We ran r2SCAN+D3(BJ)+SOC on the point defect V$_{\mathrm{Si}}^{×}$ (site 6 of 8) in CGeSi$_2$ [Cm, #8] (simulation box of 48 atoms) and found that its mean density of states in a window of roughly ±0.4 eV centred on E$_F$ is 0.199 states/eV per atom. When C$_2$GaO$_2$ScY$_2$ [P2/m, #10] is calculated with DFT (PBEsol), the ΔH$_f$ is -1.60 eV atom⁻¹. When alpha-cadmium diphosphide is calculated with AM05 (remark: doubtful: it includes the strain energy of another functional's geometry), the ΔH$_f$ is -0.11 eV atom⁻¹. We ran hybrid DFT (HSE06) on the point defect Ga$_{\mathrm{Ti}}$ in AlB2-type titanium diboride (substitution level 1/8) (remark: doubtful: it includes the strain energy of another functional's geometry) and found that its energy of substitution is 5.89 eV. When PSU [P4/nmm, #129] is calculated with M06-SX, the maximum site-projected spin moment is 2.029 μ_B. Experimentally, it has an ordered moment of 1.6 μB (ZrSiS type, for U). When the point defect In$_{\mathrm{Sn}}$ (site 2 of 3) in Ge$_{11}$Sn$_3$ [R3m, #160] (substitution level 1/9) is calculated with rSCAN, the mean density of states in a window of roughly ±0.4 eV centred on E$_F$ is 0.097 states/eV per atom. When In$_2$MgRh$_3$(110) surface [P4/mmm, #123] (9.0 Å thick) is calculated with PET-MAD-S 1.6 (machine-learned potential), the E$_{surf}$ is 1.51 J/m². We ran hybrid DFT (HSE06) on S$_4$SnV(001) surface [P2$_1$/c, #14] (9.3 Å thick) (remark: doubtful) and found that its WF is 4.77 eV. When the (010) surface of PtPdTeSe3 [Pc] (18.0 Å film) is calculated with DFT (PBEsol), the avg. NN distance r$_{NN}$ is 2.454 angstrom, the z$_{max}$ − z$_{min}$ of the slab's atomic positions is 16.00 angstrom and the minimum nearest-neighbour distance is 2.372 angstrom. When PPdSc(10$\bar{1}$0) surface [P$\bar{6}$2m, #189] (17.0 Å thick) is calculated with DFT (PBEsol), the WF is 3.02 eV. We ran DFT (r2SCAN) on the point defect V$_{\mathrm{Ta}}^{×}$ (6-fold site) in N$_3$Ta$_2$W [P3, #143] (simulation box of 36 atoms) and found that its average nearest-neighbor outward relaxation at the defect site is 0.056 angstrom and its maximum host-atom displacement is 0.124 angstrom. We ran DFT (PBEsol) on the point defect Sc$_{\mathrm{i}}^{×}$ in InN$_8$ScY$_6$ [P2/m, #10] (32-site supercell, all Δμ = 0 relative to the elemental phases) and found that its formation enthalpy is 4.12 eV. When Bi substituting for Ge in Sc4Ru7Ge6 [Im-3m] (1 in 12) is calculated with vdW-DF3-opt1, the mean density of states in a window of roughly ±0.4 eV centred on E$_F$ is 0.757 states/eV per atom. When the (0001) surface of BaPb3 [R-3m] (14.3 Å film) is calculated with MACE-MPA-0 (machine-learned potential), the E$_{surf}$ is 0.31 J/m². When the point defect N$_{\mathrm{S}}$ (site 1 of 3) in HfS$_3$SeSn [P$\bar{1}$, #2] (substitution level 1/12) is calculated with r2SCAN+rVV10, the energy of substitution is 2.98 eV. When GeO$_6$PbTe(11$\bar{2}$0) surface [P312, #149] (7.7 Å thick) is calculated with HISS+SOC, the theoretical energy gap is 4.56 eV. We ran DFT (PBEsol) on the (110) facet of iron difluoride (FeF$_2$) [C2/m, #12] (3.7 Å thick) (remark: not the ground state) and found that its maximum site-projected spin moment is 3.625 μ_B. When Sc6As5Te [C2/m] is calculated with DFT (r2SCAN), the mean density of states in a window of roughly ±0.4 eV centred on E$_F$ is 0.223 states/eV per atom. We ran vdW-DF-cx on BaMg6Ag2 [P4/mmm] and found that its mean density of states in a window of roughly ±0.4 eV centred on E$_F$ is 0.493 states/eV per atom. We ran optPBE-vdW on C$_2$La$_3$N$_3$Rh$_2$ [I4/mmm, #139] and found that its mean density of states in a window of roughly ±0.4 eV centred on E$_F$ is 0.294 states/eV per atom. We ran r2SCAN+rVV10 on BaV2CoO8 [P-3] and found that its ΔH$_f$ is -2.31 eV atom⁻¹. We ran hybrid DFT (HSE06) on the point defect Cl$_{\mathrm{O}}$ in OPb$_3$Zr$_5$ [P6$_3$/mcm, #193] (substitution level 1/4) and found that its energy of substitution is 2.74 eV. When Fe$_4$RuTi$_5$ [P4/mmm, #123] is calculated with MACE-MPA-0 (machine-learned potential), the elastic tensor component C$_{44}$ is 85.22 GPa, the Hill-averaged Poisson ratio is 0.265, the longitudinal acoustic velocity (polycrystalline average) is 6.749 km s⁻¹, the polycrystalline shear wave velocity is 3.816 km s⁻¹ and the elastic Debye temperature θ$_D$ is 533.6 K. We ran r2SCAN+SOC on the point defect Cu$_{\mathrm{Pd}}$ in GePd$_2$Sc$_2$ [C2/c, #15] (substitution level 1/12) (remark: doubtful: it includes the strain energy of another functional's geometry) and found that its energy of substitution is 0.99 eV.